Computed values

PET-OMat-S (machine-learned potential) predicts that intermetallic Y4FeRuNi2 (space group I4/mmm, No. 139) has a Voigt–Reuss–Hill shear modulus of 35.10 GPa, a modulus of elasticity (Hill average) of 90.62 GPa, a highest Gamma-point phonon wavenumber of the calculated cell of 190.2 1/cm, an energy of mixing ΔE_mix (reference states: Y2RuNi and Y2FeNi, both in space group P4/mmm) of 8.091 meV/atom, a Hill-averaged Poisson ratio of 0.291 and a longitudinal acoustic velocity (polycrystalline average) of 4.184 km s⁻¹.
PET-OMat-S (machine-learned potential) predicts that intermetallic HfAuNiZn (space group F-43m, No. 216) has a Voigt–Reuss–Hill shear modulus of 10.07 GPa, a modulus of elasticity (Hill average) of 29.52 GPa, a single-crystal elastic constant C11 of 150.2 GPa, a single-crystal elastic constant C12 of 143.3 GPa, a single-crystal elastic constant C44 of 19.94 GPa and a Hill-averaged Poisson ratio of 0.466.
PET-OMAD-S (machine-learned potential) gives Mg3Cd3S5Se (space group P3m1) a Voigt–Reuss–Hill shear modulus of 15.39 GPa, a modulus of elasticity (Hill average) of 42.27 GPa, a single-crystal elastic constant C11 of 77.75 GPa, a single-crystal elastic constant C12 of 48.72 GPa, a single-crystal elastic constant C13 of 41.22 GPa and a single-crystal elastic constant C33 of 82.79 GPa.
PET-MAD-S 1.6 (machine-learned potential) predicts that In2AlGaS6 (space group P1) has a Voigt–Reuss–Hill shear modulus of 18.38 GPa, a modulus of elasticity (Hill average) of 46.35 GPa, a Hill-averaged Poisson ratio of 0.261, a longitudinal acoustic velocity (polycrystalline average) of 3.986 km s⁻¹, an aggregate shear-wave velocity V_S of 2.269 km s⁻¹ and an elastic Debye temperature θ_D of 259.9 K.